Simulation summary

r2SCAN on HSE06 geometries run on monoclinic hafnium(IV) oxide, silver interstitial, charge +2, spin 1/2, about Ci symmetry, nucleus: Ag with 4 O at 2.07 Å and 2 Hf at 2.59 Å, part of the defect and with the most spin (remark: transition-metal guests' couplings missed their lab check; the orbital term is left out, and may be large) finished: anisotropic ¹⁰⁷Ag hyperfine constant b (A∥ = a + 2b) = 27.1 MHz